DFT results

HSE06 gives ordered GaAs0.2Sb0.8 in Cm, #8 a mean electron effective mass of 0.04 electron masses.